DFT results

Hf2CoSn3 in Cmmm
functional: DFT (r2SCAN)
average volume per atom: 23 Å³/atom

KTlH2F4 in I422
functional: B3LYP
C33: 44.74 GPa
C44: 5.59 GPa
polycrystalline Poisson's ratio ν (Hill average): 0.339
v_L (polycrystal): 2.919 km s⁻¹
speed of sound (shear waves, polycrystal): 1.442 km s⁻¹
θ_D from the mean sound velocity: 193.0 K